harmonic transition-state theory on r2SCAN+rVV10//rev-vdW-DF2 predicts that the reaction HN(CH3)2* → N(CH3)2* + H* on Si-terminated tetragonal MoSi2(112) precovered with 2.4 N(CH3)2 per nm² (1.24 nm² cell) (remark: the same calculation in rev-vdW-DF2 missed its lab check on clean surfaces' barriers; any barrier to entering the layer is left out) has a log10 of the reaction probability per collision from the gas (300 °C, if the layer doesn't block it) of -1.0.
r2SCAN+rVV10 gives a 180° domain wall on the (010) plane of Pca2_1 HfO$_2$ (with the tetragonal pattern reversed and the polar layers in register, which is locally Pbca, strained across the polar axis by -1.5% along a and 0% along b) (remark: not checked against measurements) a wall energy of -50.6 mJ/m², a barrier for the whole wall to move one step (with oxygen crossing the cation plane) of 242.2 mJ/m², a change in polarization across the wall (with oxygen crossing the cation plane) of 135.3 μC/cm² and an expansion across the wall of -3 pm.
B2GP-PLYP-D3(BJ)//ωB97X-D3(BJ) predicts that the gas-phase dissociative electron attachment e⁻ + GeCl2(PMe3) → GeCl(PMe3) + Cl⁻ (remark: not checked against measurements) has a thermochemical threshold energy at 0 K of 0.45 eV.
rev-vdW-DF2 with HSE06 band edges gives interstitial Na in wurtzite CdS in P63mc (with the pure elements as reservoirs) (remark: a lower state may be missing; not checked against measurements) a formation energy with Fermi level in mid gap of -1.18 eV and a most stable charge with Fermi level in mid gap of 1 e.
detailed balance with unit sticking on optB88-vdW//rev-vdW-DF2 gives H$_2$ surface species on a TaSi$_2$(10$\bar{1}$2) slab with silicon termination (remark: the same calculation in rev-vdW-DF2 missed its lab check on binding energies) a log10 of the desorption rate constant in s⁻¹ (200 °C) of 11.1, a log10 of the desorption rate constant in s⁻¹ (300 °C) of 11.1 and a log10 of the desorption rate constant in s⁻¹ (400 °C) of 11.0.
r2SCAN gives monoclinic (P21/c) HfO2 with Cd on 3.12% of the cation sites and compensating vacancies on 1.56% of the O sites (stress-free, one quasi-random Hf31CdO63 cell) (remark: not checked against measurements) a shortest edge of the pseudocubic cell of 5.123 Å, a middle edge of the pseudocubic cell of 5.184 Å and a longest edge of the pseudocubic cell of 5.304 Å.
RPBE//r2SCAN+rVV10 gives the removal of one surface atom as TaO(g) on initially bare cubic TaN(100), after replacing 1.3 N per nm² by O (0.77 nm² cell) (remark: not checked against measurements; a rebuilt layer, which a real surface needn't reach; an upper bound; r2SCAN+rVV10's magnetism here may be an artefact; the starting surface has a lower form) a removal energy (at the easiest site found, with any ligands taken from the surface) of 6.05 eV.
transition-state theory on rev-vdW-DF2//r2SCAN+rVV10 predicts that ethanol adsorbed on OH-terminated amorphous TiO$_2$ (4.1 OH nm⁻²) (1.46 nm² cell, gas at 10 Pa) (remark: not checked against measurements; one patch of a glass that a learned potential made) has a log10 of the equilibrium fractional coverage by the intact molecule, ignoring reactions (250 °C) of -3.9.
LAK on r2SCAN geometries gives an O atom (bonded to 1 Ga and 3 Zn at 1.86 to 2.09 Å) in amorphous Ga-Zn oxide (Ga:Zn = 2:1) (defect-free, quenched sample 1) (remark: such values missed their lab check; a learned potential made the glass) a quadrupole coupling C_Q of ¹⁷O of 2.25 MHz.
scalar-relativistic MP2 gives an isolated pair of neutral Cr and Ba atoms (lowest electronic state found, relative to the separate atoms) (remark: not checked against measurements) an interaction energy (0.4 Å apart) of 3969.4 eV, an interaction energy (0.45 Å apart) of 2850.9 eV, an interaction energy (0.5 Å apart) of 2047.3 eV, an interaction energy (0.6 Å apart) of 1103.8 eV, an interaction energy (0.7 Å apart) of 646.9 eV and an interaction energy (0.8 Å apart) of 404.6 eV.
r2SCAN+rVV10 with HSE06 band edges predicts that W on Sn's site in α-SnO in P4/nmm (with the pure elements as reservoirs) (remark: an unsure finite-size correction; not checked against measurements) has a formation energy with Fermi level in mid gap of 2.42 eV and a most stable charge with Fermi level in mid gap of 2 e.
rev-vdW-DF2//r2SCAN+rVV10 predicts that a neutral N atom on Si's site in H-capped 4H-SiC(000$\bar{1}$) (0.98 nm² cell) (remark: r2SCAN+rVV10 missed its lab check; includes a rearrangement of the surface; the dopant has lost some of that site's bonds) has a segregation energy from the sixth atomic layer to the second atomic layer (negative if favourable) of -0.87 eV and a segregation energy from the sixth atomic layer to the fourth atomic layer (negative if favourable) of -0.10 eV.